DFT results

## ScAlSe3 (P3m1, trigonal), two-dimensional (2D) nanosheet, layer count 1
rSCAN results
remark: doubtful: it includes the strain energy of another functional's geometry
formation energy: -1.46 eV per atom